Calculated properties

compound, case, functional, remark, result
S in place of one Mo atom in the top plane of the Mo(100) surface, -, BEEF-vdW on rescaled rev-vdW-DF2 geometries, "the same calculation in rev-vdW-DF2 missed its lab check on pure metals; run without spin, though it may be magnetic; metastable, as the impurity lies lower away from the site", "substitution energy (S taken from gaseous H2S minus H2, Mo returned to solid Mo) -1.92 eV; segregation energy (from the like site 4.6 Å deep, negative if this site is favored) -3.76 eV"
substitutional Al on one Si site 2.5 Å below the Si-terminated (112) surface of tetragonal MoSi2, -, BEEF-vdW on rescaled rev-vdW-DF2 geometries, the same calculation in rev-vdW-DF2 missed its lab check on pure metals, "substitution energy (Al taken from solid Al, Si returned to solid Si) 0.19 eV; segregation energy (from the like site 4.4 Å deep, negative if this site is favored) 0.02 eV"
substitutional W impurity at a lattice site 1.8 Å beneath the (100) surface of Rh, -, r²SCAN+rVV10 on rescaled rev-vdW-DF2 geometries, the same calculation in rev-vdW-DF2 missed its lab check on pure metals, "substitution energy (W taken from solid W, Rh returned to solid Rh) -1.39 eV; segregation energy (from the like site 3.7 Å deep, negative if this site is favored) -0.56 eV"
As_Si defect 2.8 Å beneath the Si/Ti-terminated (131) surface of C54 TiSi2, unit cell with a < b < c, BEEF-vdW on rescaled rev-vdW-DF2 geometries, the same calculation in rev-vdW-DF2 missed its lab check on pure metals, "substitution energy (As taken from gaseous AsH3 minus 3/2 H2, Si returned to solid Si) -0.56 eV; segregation energy (from the like site 4.6 Å deep, negative if this site is favored) 0.07 eV"